{"formula": "TiO2", "sg": "#62", "case": "(010) facet, 7.5 Å thick film", "xc": "Buckingham (force field)", "surface energy σ [J m⁻²]": 0.9, "experiment": "TiO2 (rutile, P42/mnm): mean surface energy = 2.2 J/m² (surface enthalpy)"}
{"formula": "CaPd2Ge2", "sg": "I4/mmm", "case": "(100) surface, 6.5 Å film", "xc": "GGA-PBE", "N(E) within ~0.2 eV of EF [states/eV per atom]": 0.593}
{"formula": "Ge2SiN4", "sg": "I-42d", "case": "Sb substituting for Ge, 1 in 8", "xc": "LDA", "remark": "doubtful: it includes the strain energy of another functional's geometry", "ΔE_sub [eV]": 3.3}
{"formula": "Pb2TeSe", "sg": "#123", "xc": "LDA", "remark": "doubtful", "Hill-averaged shear modulus GH [GPa]": 30.35, "Hill-averaged Young's modulus [GPa]": 76.72, "Voigt-Reuss-Hill Poisson ratio ν_VRH": 0.264}
{"formula": "NaLi3Cl4", "sg": "Pm-3m", "xc": "PET-OMat-S (machine-learned potential)", "elastic Debye temperature θD [K]": 374.8}
{"formula": "WC-type NbN", "sg": "P-6m2", "xc": "PW91", "remark": "doubtful: it includes the strain energy of another functional's geometry", "E_f [eV/atom]": -1.2, "experiment": "NbN (phase not stated): formation enthalpy = -56.2 kcal/mol, or -1.22 eV/atom (298 K)"}
{"formula": "Sn2SSe3", "sg": "Pm", "xc": "rev-vdW-DF2", "direction-averaged hole mass mh (harmonic mean) [m_e]": 0.585}
{"formula": "NaLiTaNbO6", "sg": "#146", "case": "Co dopant on a Li site (CoLi), sublattice concentration 1/4", "xc": "HSEsol", "theoretical HOMO-LUMO gap [eV]": 0.825, "net magnetic moment of the simulation cell (spin only) [μB]": 2, "maximum site-projected spin moment [μB]": 2.107}